First-principles data

TiF4 on Al-terminated Al3Ti(110) with 17.1 H atoms per nm² preadsorbed, in-plane cell area 1.4 nm² by optB88-vdW//rev-vdW-DF2 (remark: the same calculation in rev-vdW-DF2 missed its lab check on clean surfaces; the search may have missed a lower arrangement of the layer; it binds differently on the clean surface) => adsorption energy penalty vs. the clean surface (positive = weaker binding) 1.32 eV
SiH4(ads) on Mo(110) with an initial acetylacetonate coverage of 2.3 per nm², 1.75 nm² cell, acac: acetylacetonate by rev-vdW-DF2 (remark: this method missed its lab check on clean surfaces; an adsorbed state may be short-lived; it may split as it lands; the layer has a lower arrangement that the search missed; the clean surface's cell may differ in width) => adsorption energy penalty vs. the clean surface (positive = weaker binding) 0.19 eV
CH3CH2O adsorbed on Ru(0001) precovered with 1.3 dmpd per nm², 1.59 nm² cell, dmpd: 2,4-dimethylpentadienyl by rev-vdW-DF2 (remark: this method missed its lab check on clean surfaces; the clean surface's cell may differ in width) => adsorption energy penalty vs. the clean surface (positive = weaker binding) 0.18 eV
SiH2Cl2* on Ni/Si-terminated NiSi(111) with 1.9 EtCp/nm², in-plane cell area 1.54 nm² by optB88-vdW//rev-vdW-DF2 (remark: the same calculation in rev-vdW-DF2 missed its lab check on clean surfaces; an adsorbed state may be short-lived; the clean surface's cell may differ in width) => adsorption energy penalty vs. the clean surface (positive = weaker binding) -0.13 eV
H2O adsorbed on the Ir(111) surface with 1.9 preadsorbed Cp ligands per nm², in-plane cell area 1.61 nm² by optB88-vdW//rev-vdW-DF2 (remark: the same calculation in rev-vdW-DF2 missed its lab check on clean surfaces; the layer rearranges into a lower form than its reference; the clean surface's cell may differ in width; it binds differently on the clean surface) => adsorption energy penalty vs. the clean surface (positive = weaker binding) 0.11 eV
TaI5 adsorbed on Al-terminated Al3Ta(110) precovered with 5.7 I per nm², 1.4 nm² cell by optB88-vdW//rev-vdW-DF2 (remark: the same calculation in rev-vdW-DF2 missed its lab check on clean surfaces; an adsorbed state may be short-lived; it binds differently on the clean surface) => adsorption energy penalty vs. the clean surface (positive = weaker binding) 1.77 eV
MoO2Br adsorbed on Si-terminated Mo3Si(110) precovered with 17.7 Si per nm², 1.35 nm² cell by rev-vdW-DF2 (remark: this method missed its lab check on clean surfaces; the surface itself rearranges; the search may have missed a lower arrangement of the layer; the clean surface was searched harder than the layer) => adsorption energy penalty vs. the clean surface (positive = weaker binding) 0.63 eV
CH2OH/Rh(111) (methylcyclopentadienyl precoverage 1.9 nm⁻²), in-plane cell area 1.57 nm² by r²SCAN+rVV10//rev-vdW-DF2 (remark: the same calculation in rev-vdW-DF2 missed its lab check on clean surfaces; the slab's lower magnetic state isn't used; the clean surface's cell may differ in width) => adsorption energy penalty vs. the clean surface (positive = weaker binding) 0.16 eV
Si3H8/iPr-dad-covered CoSi2(111) (Si-terminated, 0.7 iPr-dad/nm²), 1.49 nm² cell, iPr-dad: 1,4-diisopropyl-1,4-diazabutadiene by rev-vdW-DF2 (remark: this method missed its lab check on clean surfaces; the clean surface's cell may differ in width) => adsorption energy penalty vs. the clean surface (positive = weaker binding) -0.17 eV
AlH3(N(CH3)3) adsorbed on Al-terminated RuAl(100) precovered with 2.5 (EtCp) per nm², in-plane cell area 1.61 nm² by RPBE//rev-vdW-DF2 (remark: the same calculation in rev-vdW-DF2 missed its lab check on clean surfaces; the layer rearranges into a higher form than its reference, and a lower one may exist; the search may have missed a lower arrangement of the layer; the clean surface's cell may differ in width) => adsorption energy penalty vs. the clean surface (positive = weaker binding) 1.72 eV
SiCl4 on Si-terminated MnP-type RhSi(011) (cell axes b < a < c) pre-covered with 20.2 Rh/nm², in-plane cell area 1.58 nm² by optB88-vdW//rev-vdW-DF2 (remark: the same calculation in rev-vdW-DF2 missed its lab check on clean surfaces; it binds differently on the clean surface) => adsorption energy penalty vs. the clean surface (positive = weaker binding) -0.33 eV
Al(CH3CH(CH2)CH3)3 adsorbed on Al-terminated θ-CuAl2(001) precovered with 5.5 I per nm², 1.83 nm² cell by optB88-vdW//rev-vdW-DF2 (remark: the same calculation in rev-vdW-DF2 missed its lab check on clean surfaces; it may split as it lands; an adsorbed state may be short-lived; the search may have missed a lower arrangement of the layer; it binds differently on the clean surface) => adsorption energy penalty vs. the clean surface (positive = weaker binding) 0.33 eV
F-precovered (13.2 atoms/nm²), Si-terminated C54-TiSi2(111) with adsorbed Si3H8, in-plane cell area 1.36 nm² by RPBE//rev-vdW-DF2 (remark: the same calculation in rev-vdW-DF2 missed its lab check on clean surfaces; the surface itself rearranges; the layer rearranges into a lower form than its reference; it may split as it lands; an adsorbed state may be short-lived; the layer has a lower arrangement that the search missed; the search may have missed a lower arrangement of the layer; may include a further rebuilding of the surface; the layer is metastable; it binds differently on the clean surface) => adsorption energy penalty vs. the clean surface (positive = weaker binding) -0.17 eV
Al(CH3)2Cl(ads) on (Al,Ni)-terminated NiAl(110) with CH3(ads) already present at 7.5 nm⁻², in-plane cell area 0.94 nm² by rev-vdW-DF2 (remark: this method missed its lab check on clean surfaces; an adsorbed state may be short-lived; the layer has a lower arrangement that the search missed; it binds differently on the clean surface) => adsorption energy penalty vs. the clean surface (positive = weaker binding) 0.61 eV
SiH3N(CH3)2 adsorbed on Ru/Si-terminated CsCl-type RuSi(110) precovered with 3.1 PF3 per nm², in-plane cell area 0.97 nm² by rev-vdW-DF2 (remark: this method missed its lab check on clean surfaces; it may split as it lands) => adsorption energy penalty vs. the clean surface (positive = weaker binding) 0.56 eV
Al(CH3)2_ad on the IrAl(110) facet terminated by both Al and Ir and already bearing F adatoms at an areal density of 9.8 nm⁻², in-plane cell area 1.02 nm² by r²SCAN+rVV10//rev-vdW-DF2 (remark: the same calculation in rev-vdW-DF2 missed its lab check on clean surfaces; the surface itself rearranges; an adsorbed state may be short-lived; the layer has a lower arrangement that the search missed; the search may have missed a lower arrangement of the layer; may include a further rebuilding of the surface; it binds differently on the clean surface) => adsorption energy penalty vs. the clean surface (positive = weaker binding) -0.93 eV